DFT results

Task: estimate the hybrid DFT (HSE06) result for tetragonal Ge<sub>11</sub>Si (P-4m2).
Answer: computed widest DOS gap near the Fermi level E<sub>F</sub> 0.803 eV and computed energy of the lowest unoccupied state relative to the highest occupied state 0.803 eV